Ga₃N₂Sb (P3m1, #156), +2.25% biaxial strain in the (0001) plane by rev-vdW-DF2 (remark: doubtful: the k-mesh, or the interpolation on it, may be too coarse) -> mean density of states in a window of roughly ±0.2 eV centred on E_F 0.194 states/eV per atom
TiO₂ (P3₁21, #152), +0.5% uniaxial strain along [11-20] by GFN1-xTB (tight binding) (remark: doubtful) -> hole effective mass m_h* harmonically averaged over directions 2.616 m₀; vs observed: unstrained TiO2 (anatase, I41/amd): hole mass 0.8 m_e (298 K)
ordered Sn₀.₂₅Ge₀.₂₅Si₀.₅O₂ (P3, #143) by HSE06@PBE -> theoretical minimum direct energy gap 5.413 eV
SnO, atomically thin sheet, +4% uniaxial strain in its plane, at right angles to a shortest lattice vector by HSE06@PBE -> theoretical E_gap 3.27 eV
ordered W₀.₇₅Mo₀.₂₅Se₁.₂₅Te₀.₇₅ (Pm, #6), +1.8% shear strain between [010] and [001] by PBE+D3(BJ) (remark: doubtful) -> average electron effective mass 0.54 m₀
Cd2VO4 (I4/mmm) by DFT (PBE) (remark: doubtful) -> mean density of states in a window of roughly ±0.4 eV centred on E_F 0.400 states/eV per atom
ordered SnS₁.₇₅Se₀.₂₅ (Cm, #8), -1% uniaxial strain along [001] by DFT (LDA) -> volume 21.8 A^3/atom
Zn₃SiO₅ (P4/nmm, #129) by MACE-MPA-0 (machine-learned potential) -> formation energy per atom -1.94 eV per atom
TiSiO₄ (P-6m2, #187), +3% uniaxial strain along [1-100] by DFT (LDA) -> volume 20.2 A^3/atom
Cs2AgCrCl6 (P-3m1) by DFT (r2SCAN) (remark: doubtful) -> hole effective mass m_h* harmonically averaged over directions 4.176 m₀
15R-ZnS by rev-vdW-DF2 -> theoretical minimum direct energy gap 1.996 eV; vs observed: ZnS (β, F-43m): band gap 3.6 eV (0 K)
ordered Sb₁.₅P₂As₁.₅Al₂ (R3m, #160) by MACE-MPA-0 (machine-learned potential) -> formation energy per atom -0.18 eV per atom